Simulation summary

Li at an interstitial site (Li$_\text{i}$) in ordered Ga$_{0.5}$Al$_{0.5}$Sb in P$\bar{4}$m2, No. 115 (ordered structure, atoms exchanged with the bulk elements) was studied in rev-vdW-DF2 with HSE06 band edges (remark: a lower state may be missing; not checked against measurements), where its formation energy (E$_{F}$ = E$_{g}$/2) equals -0.40 eV and its most stable charge state with the Fermi level at midgap equals 1 e. Within HISS, a Sb substitutional on Y (Sb$_\text{Y}$) in C-type Y$_{2}$O$_{3}$ (Y site with 6 O ligands, mean bond length 2.28 Å, net spin moment 0 μB when the charge is 0 and 1 μB when it is -1, metastable geometry at charge 0) (remark: one charge is never the lowest (negative U); such values missed their lab check) is found to have a relaxation energy in charge state 0, from the equilibrium geometry of charge state -1 of 2.07 eV. Within DFT-HSE06, N on O's site near the interface of amorphous Al2O3 on amorphous InGa3Zn2O8 (1.2 Å into the amorphous Al2O3 from interface 1, at a site bonded to 2 Al + 1 Ga) (remark: one site in one model; includes a wider rearrangement of the stack; not converged with the cell's size; this method missed its lab check) is found to have a U_eff (q = +2) of 0.27 eV. a (100)-oriented freestanding β-Ga$_{2}$O$_{3}$ (C2/m) film 6 cation layers thick (12.2 × 3.0 × 5.8 Å indexing cell, p(2×1), bare, 1 In_Ga per 35 Å² cell, dopants away from both surfaces in the middle layers) was studied in r2SCAN+rVV10 (remark: not checked against measurements), where its average change in bond vectors upon doping, cation layer 1 counted inward from the surface, mean over both sides equals 0.01 Å, its average change in bond vectors upon doping, cation layer 2 counted inward from the surface, mean over both sides equals 0.03 Å and its average change in bond vectors upon doping, cation layer 3 counted inward from the surface, mean over both sides equals 0.07 Å.